First-principles data

formula & space group & case & theory & remark & specific surface energy [J/m²] & lab value \\
\hline
InGa$_{3}$AlAs$_{5}$ & Cm & (010) facet, 4.1 Å thin film & DFT (PBE) & - & 0.4 & - \\
alpha-cristobalite silica & P4$_{1}$2$_{1}$2 & (001) facet, 5.1 Å thin film & DFT-LDA & - & 2.3 & SiO2 (amorphous): mean surface energy = 0.259 J/m² (296 K, surface enthalpy, dried precipitated silica gel, heat of solution calorimetry) \\
ScCuSi & P-62m & (10-10) surface, 16.4 Å film & DFT (PBEsol) & - & 2.0 & - \\
Mo$_{3}$TlTe$_{3}$ & P6$_{3}$/m & (0001) facet, 9.2 Å thin film & DFT (PBE) & - & 0.7 & - \\
ordered Ga$_{0.5}$Al$_{0.5}$N & P$\bar{4}$m2 & (100) facet, 11.0 Å thin film & DFT-LDA & doubtful: it includes the strain energy of another functional's geometry & 2.3 & - \\
D022 niobium trialuminide & - & (100) facet, 3.8 Å thin film & optB88-vdW & doubtful: it includes the strain energy of another functional's geometry & 2.1 & - \\
TiGeSi & C2/c & (001) facet, 8.6 Å thin film & DFT (PBEsol) & - & 1.9 & - \\
CoNiCu & Imm2 & (010) facet, 9.0 Å thin film & PET-OMat-S (machine-learned potential) & - & 2.2 & - \\
LaNiBN & P4/nmm & (100) facet, 7.4 Å thin film & r2SCAN meta-GGA & doubtful: it includes the strain energy of another functional's geometry & 1.6 & - \\
delafossite PdCoO$_{2}$ & - & (10$\bar{1}$0) facet, 4.1 Å thin film & r2SCAN meta-GGA & - & 2.2 & - \\
boron nitride & F$\bar{4}$3m & (110) facet, 11.5 Å thin film & RPBE & doubtful: it includes the strain energy of another functional's geometry & 2.5 & - \\
Ru$_{2}$Rh & C2/m & (001) facet, 12.3 Å thin film & DFT (PBEsol) & - & 2.8 & - \\
KFe$_{2}$As$_{2}$ & I4/mmm & (101) facet, 3.6 Å thin film & revPBE & doubtful: it includes the strain energy of another functional's geometry & 0.7 & - \\
L10 CuNi & P4/mmm & (110) facet, 8.7 Å thin film & DFT (PBEsol) & - & 2.3 & - \\
cupric oxide & P6$_{3}$mc & (10$\bar{1}$0) facet, 8.1 Å thin film & DFT-LDA & - & 0.8 & - \\
MnFePt & P3m1 & (11$\bar{2}$0) facet, 3.9 Å thin film & DFT-LDA & doubtful & 2.9 & - \\
AuGe$_{2}$ & Fm$\bar{3}$m & (311) facet, 9.3 Å thin film & DFT-LDA & - & 0.8 & - \\
Si$_{2}$CGe & Cm & (010) facet, 5.2 Å thin film & PET-OMat-S (machine-learned potential) & - & 0.9 & - \\
ordered Hf$_{0.5}$Ti$_{0.5}$N & P$\bar{6}$m2 & (11$\bar{2}$0) facet, 9.2 Å thin film & DFT (PBEsol) & doubtful: it includes the strain energy of another functional's geometry & 3.0 & - \\
Ti$_{4}$NbN$_{5}$ & I4/m & (100) facet, 10.2 Å thin film & r2SCAN meta-GGA & doubtful: it includes the strain energy of another functional's geometry & 1.9 & - \\
MgCdZn$_{2}$O$_{4}$ & Amm2 & (010) facet, 3.9 Å thin film & DFT-LDA & doubtful: it includes the strain energy of another functional's geometry & 2.8 & - \\
TiMo & Cmmm & (010) facet, 11.7 Å thin film & r2SCAN meta-GGA & - & 2.3 & - \\
AuGa & Pnma & (100) surface, 12.4 Å film & PET-MAD-S 1.6 (machine-learned potential) & - & 0.9 & - \\
InAuNiSn & P3m1 & (11$\bar{2}$0) facet, 8.4 Å thin film & DFT (PBE) & - & 0.8 & - \\
FeCoPd & I4mm & (100) surface, 4.2 Å film & DFT (PBE) & - & 1.8 & - \\
HfZr$_{2}$Ti$_{3}$N$_{6}$ & C2/m & (100) facet, 9.3 Å thin film & SevenNet-0 (machine-learned potential) & - & 2.2 & - \\
rock-salt TaC & Fm-3m & (001) surface, 4.4 Å film & PET-OMAD-S (machine-learned potential) & - & 1.8 & TaC (phase not stated): mean surface energy = 1.29 J/m² (1373 K) \\
Mg$_{3}$Au & P6$_{3}$/mmc & (0001) facet, 4.2 Å thin film & revPBE+D3(BJ) & doubtful: it includes the strain energy of another functional's geometry & 1.4 & - \\
MoGeSi & I4mm & (110) facet, 4.6 Å thin film & DFT (PBE) & - & 1.8 & - \\
ordered Si$_{1.5}$Ge$_{0.5}$C & Imm2 & (100) facet, 9.7 Å thin film & DFT (PBE) & - & 1.3 & - \\
YNaOS & P3m1 & (11$\bar{2}$0) facet, 6.4 Å thin film & DFT (PBE) & doubtful: it includes the strain energy of another functional's geometry & 0.4 & - \\
Cd$_{5}$HgS$_{6}$ & Cm & (010) facet, 12.6 Å thin film & DFT-LDA & doubtful: it includes the strain energy of another functional's geometry & 0.6 & - \\